Computed values

Q: What does MACE-MPA-0 (machine-learned potential) give for Ag2CoSnS4 (space group I-4) (-1% biaxial strain in the (001) plane)?
A: The E_strained − E_unstrained is 0.609 meV atom⁻¹ and the direction-averaged in-plane stress σip (positive for tension) is -0.434 GPa.

Task: estimate the GGA-PBEsol result for Cs2LiYI6 (cesium lithium yttrium iodide) (space group Fm-3m) (+1% uniaxial strain along [110]).
Answer: E_strained − E_unstrained 0.253 meV atom⁻¹ and σ_uniaxial (tensile > 0) 0.210 GPa

Q: What does SevenNet-0 (machine-learned potential) give for Li2MgBr4 (lithium magnesium bromide) (space group Cmmm) (+1.6% uniaxial strain along [010], other dimensions held)?
A: The E_strained − E_unstrained is 0.474 meV atom⁻¹ and the σ_uniaxial (tensile > 0) is 0.378 GPa.

Task: estimate the GGA-PBEsol result for high quartz (silicon(IV) oxide) (+1.6% uniaxial strain along [0001]).
Answer: E_strained − E_unstrained 1.107 meV atom⁻¹ and σ_uniaxial (tensile > 0) 1.645 GPa

Task: estimate the GGA-PBEsol result for indium orthoniobate (space group P2/c) (-0.8% uniaxial strain along [100]).
Answer: E_strained − E_unstrained 0.351 meV atom⁻¹ and σ_uniaxial (tensile > 0) -1.066 GPa

Q: What does SevenNet-0+D3(BJ) (machine-learned potential) give for Ba3ZnSe4 (barium zinc selenide) (space group R-3c) (-0.8% uniaxial strain along [0001])?
A: The E_strained − E_unstrained is 0.334 meV atom⁻¹ and the σ_uniaxial (tensile > 0) is -0.425 GPa.

Task: estimate the PET-OMat-S (machine-learned potential) result for TaPb2 intermetallic (space group Fddd) (+1% uniaxial strain along [010]).
Answer: E_strained − E_unstrained 0.892 meV atom⁻¹ and σ_uniaxial (tensile > 0) 1.145 GPa

Q: What does vdW-DF2 give for Ba3Mg2Cu2Bi4 (space group P-3m1) (+2% biaxial strain in the (0001) plane, other dimensions held)?
A: The E_strained − E_unstrained is 6.457 meV atom⁻¹ and the direction-averaged in-plane stress σip (positive for tension) is 1.468 GPa.

Q: What does DFT-LDA give for Ga7AlAs2Sb6 (space group Pm) (+1.6% biaxial strain in the (001) plane)?
A: The E_strained − E_unstrained is 3.568 meV atom⁻¹ and the direction-averaged in-plane stress σip (positive for tension) is 1.357 GPa.

Task: estimate the PET-OMat-S (machine-learned potential) result for CsRbNa2Cd2O4 (space group C2) (-2.4% biaxial strain in the (001) plane).
Answer: E_strained − E_unstrained 4.700 meV atom⁻¹ and direction-averaged in-plane stress σip (positive for tension) -1.620 GPa

Task: estimate the PET-OMAD-S (machine-learned potential) result for Ti4ZnRh intermetallic (space group P4/nmm) (+1.5% uniaxial strain along [110]).
Answer: E_strained − E_unstrained 1.324 meV atom⁻¹ and σ_uniaxial (tensile > 0) 1.882 GPa

Q: What does PET-OMat-S (machine-learned potential) give for MnRu2Ga intermetallic (space group R-3m) (+0.75% biaxial strain in the (10-10) plane)?
A: The E_strained − E_unstrained is 1.874 meV atom⁻¹ and the direction-averaged in-plane stress σip (positive for tension) is 2.951 GPa.

Task: estimate the MACE-MPA-0 (machine-learned potential) result for ScTe (space group P63/mmc) (+1% biaxial strain in the (0001) plane).
Answer: E_strained − E_unstrained 0.970 meV atom⁻¹ and direction-averaged in-plane stress σip (positive for tension) 0.608 GPa

Q: What does rVV10 give for C7H8O2Te (space group P-1) (+1.5% uniaxial strain along [010], other dimensions held)?
A: The E_strained − E_unstrained is 0.205 meV atom⁻¹ and the σ_uniaxial (tensile > 0) is 0.396 GPa.

Task: estimate the PET-OMat-S+D3(BJ) (machine-learned potential) result for In4BNP4 (space group R3m) (-3.6% uniaxial strain along [0001]).
Answer: E_strained − E_unstrained 12.56 meV atom⁻¹ and σ_uniaxial (tensile > 0) -5.340 GPa

Q: What does WC give for vacancy-ordered double perovskite Cs2PtCl6 (space group Fm-3m) (+1.6% uniaxial strain along [110])?
A: The E_strained − E_unstrained is 0.464 meV atom⁻¹ and the σ_uniaxial (tensile > 0) is 0.309 GPa.

Q: What does r²SCAN give for Cs2GeCl5Br (space group I4mm) (+3% uniaxial strain along [001], other dimensions held)?
A: The E_strained − E_unstrained is 0.980 meV atom⁻¹ and the σ_uniaxial (tensile > 0) is 0.476 GPa.

Task: estimate the CHGNet 0.3.0 (machine-learned potential) result for Sr2ZrPt3Sb4 (space group P-4m2) (+2.4% biaxial strain in the (001) plane) (remark: doubtful: it relaxed to a cell whose proportions differ from the given one's by over 8%).
Answer: E_strained − E_unstrained 4.905 meV atom⁻¹ and direction-averaged in-plane stress σip (positive for tension) 1.278 GPa

Task: estimate the PET-OMAD-S (machine-learned potential) result for Ag2Ta2Se5S (space group Cm) (+1% uniaxial strain along [010]).
Answer: E_strained − E_unstrained 0.711 meV atom⁻¹ and σ_uniaxial (tensile > 0) 1.106 GPa

Task: estimate the r²SCAN result for AgCu2BiF8 (silver copper bismuth fluoride) (space group I-4) (-3.6% uniaxial strain along [110]).
Answer: E_strained − E_unstrained 5.459 meV atom⁻¹

Q: What does rigid-ion Morse (force field) give for ZrTiGe2O8 (space group I-4) (+2.4% biaxial strain in the (001) plane)?
A: The E_strained − E_unstrained is 20.85 meV atom⁻¹ and the direction-averaged in-plane stress σip (positive for tension) is 12.65 GPa.

Task: estimate the BEEF-vdW result for NbAs2 (space group C2/m) (+2.4% biaxial strain in the (001) plane, other dimensions held).
Answer: E_strained − E_unstrained 18.08 meV atom⁻¹ and direction-averaged in-plane stress σip (positive for tension) 6.340 GPa

Task: estimate the rev-vdW-DF2 result for La2GeBr2 (space group P-3m1) (+3.38% shear strain between [1-100] and [11-20]).
Answer: E_strained − E_unstrained 2.547 meV atom⁻¹ and shearing stress 0.731 GPa

Task: estimate the PET-MAD-S 1.6+D3(BJ) (machine-learned potential) result for hafnium pentatelluride (space group Cmcm) (-1.5% uniaxial strain along [100]).
Answer: E_strained − E_unstrained 1.460 meV atom⁻¹ and σ_uniaxial (tensile > 0) -0.944 GPa